Calculated properties

Compound, Case, Functional, Remark, Result
Ru(0001) with one hcp-bound O atom per four top-layer Ru atoms (2×2 periodicity), "I atom (bonded to Ti, and to 3 Ru of the surface; one of 2 alike) of intact adsorbed TiI4, 0.99 nm⁻² coverage", PBEsol ΔSCF on r2SCAN+rVV10 geometries, "not checked against measurements; partly dissociated, with a bond stretched by over 18%; at best metastable, as a reacted form is lower; a bond of the surface opens", "core-level I 3d5/2 binding-energy shift (relative to I bonded to Ti in gaseous titanium tetraiodide, after adding the adsorbate-free surface's work function) -0.86 eV"
short-circuited RuAl(001)/Al0.67Sc0.33N(0001)/RuAl(001) capacitor with a wurtzite film and Ru-terminated electrodes, "8-cation-layer monodomain film, minority cations ordered in zigzag chains, sharp interfaces, CsCl-structure RuAl electrodes strained to the film lattice", r2SCAN+rVV10, not checked against measurements; the electrode is strained by up to 5.5%, electric field in the film perpendicular to the interfaces (positive in the polarisation direction) -3.7 MV/cm